DFT (r2SCAN) predicts that Sn segregated on the Si site at the C49-TiSi2(021)/Si(110) contact interface (1.19×10¹⁴/cm²) (remark: the contact is strongly strained; an idealized interface; this method failed its lab check) has a ΔE vs. main interface site (Si site, Si interior) of 0.64 eV, an E(Si site, 5th atomic layer of Si) − E(main interface site) of 0.61 eV, an energy for Si-site substitution in the third atomic layer of Si with respect to the main interfacial site of 0.48 eV, a substitutional impurity energy in the second atomic plane of silicon, referenced to the principal interface site of 0.21 eV, a substitutional impurity energy in the first atomic plane of silicon, referenced to the principal interfacial site of 0.00 eV and a relative substitution energy, Si site, C49-TiSi2 bulk, vs. main interface site of 1.08 eV.
r²SCAN+rVV10 gives Ia-3 Sc2O3(100) on P4/mmm K2PdCl4(001) an ideal work of separation of 0.93 J/m^2, a minimum distance across the interface d_min of 2.45 Å and an interface dipole potential of 1.58 eV.
r²SCAN+rVV10 with HSE06 band edges gives the C-type Ho2O3(110)/C-type Gd2O3(110) heterointerface (remark: 4f levels left out) a valence band discontinuity ΔEv (positive if higher in Ho2O3) of -0.07 eV and a conduction band discontinuity ΔEc (positive if higher in Ho2O3) of 0.07 eV.
r²SCAN+rVV10 with HSE06 band edges predicts that the CrB-type NiB(010)/cubic HfO2(111) interface (remark: this method failed a lab check: a barrier's change between two metals on one substrate) has a φBn of 2.05 eV and a φBp of 3.38 eV.
r²SCAN+rVV10 gives rhombohedral HgIn(01-12) covered by cubic HfW2(111) an ideal work of separation of 3.40 J/m^2, a minimum distance across the interface d_min of 2.88 Å and a contact potential difference Φ(HfW2) − Φ(HgIn) of 0.87 eV.
r²SCAN+rVV10 with HSE06 band edges predicts that the orthorhombic FeAl6(001)/hexagonal MoTe2(0001) interface (remark: this method failed a lab check: a barrier's change between two metals on one substrate) has a φBn of 0.30 eV and a φBp of 0.90 eV.
r²SCAN+rVV10 predicts that triclinic HfZrO4(001) [baddeleyite (001)] covered by Ruddlesden-Popper Ca3Ti2O7(110) has an ideal work of separation of 2.11 J/m^2, a minimum distance across the interface d_min of 1.90 Å and an interface dipole potential of -1.58 eV.
r²SCAN+rVV10 gives tetragonal Ba2SnO4(001) covered by L12 NbIr3(100) a minimum distance across the interface d_min of 1.99 Å and an interface dipole potential of 4.28 eV.
r²SCAN+rVV10 with HSE06 band edges gives a ZrSSe/SnS van der Waals heterostructure (remark: unreliable, as it has next to no gap; this method failed a lab check: barrier for holes) a valence band discontinuity ΔEv (positive if higher in SnS) of 0.922 eV.
r²SCAN+rVV10 predicts that F-43m SiGe(110) on R-3m KHoS2(10-14) has an ideal work of separation of 0.65 J/m^2, a minimum distance across the interface d_min of 2.28 Å and an interface dipole potential of 1.65 eV.
r²SCAN+rVV10 predicts that the cubic InSb(110)/tetragonal InGaSb2(100) [zincblende (110)] heterointerface (remark: not checked against measurements) has a valence band discontinuity ΔEv (positive if higher in InSb) of -0.08 eV and a conduction band discontinuity ΔEc (positive if higher in InSb) of -0.05 eV.
r²SCAN+rVV10 predicts that Zn(0001) on TiO2-ended BaTiO3(001) (cubic perovskite structure) (remark: this method failed a lab check: a work of adhesion's change between two substrates) has an ideal work of separation of 0.74 J/m^2 and a work of adhesion (capped at twice the metal surface energy) of 0.74 J/m^2.
r²SCAN+rVV10 gives Pca21 ZrO2(110) on Pm-3m BaSnO3(110) an ideal work of separation of 2.14 J/m^2, a minimum distance across the interface d_min of 2.00 Å and an interface dipole potential of -0.59 eV.
r²SCAN with HSE06 band edges predicts that an Ir3V gate electrode on a-ZrO2 (remark: a learned potential made the glass; doubtful) has a φBp of 3.356 eV.
r²SCAN+rVV10 gives cubic ScNiSb(110) covered by pyrochlore Ca2Ta2O7(110) an ideal work of separation of 0.81 J/m^2, a minimum distance across the interface d_min of 1.99 Å and an interface dipole potential of -1.27 eV.
r²SCAN+rVV10 with HSE06 band edges predicts that the tetragonal CuAlS2(110)/cubic C(110) heterointerface has a valence band discontinuity ΔEv (positive if higher in CuAlS2) of 0.12 eV and a conduction band discontinuity ΔEc (positive if higher in CuAlS2) of -2.04 eV.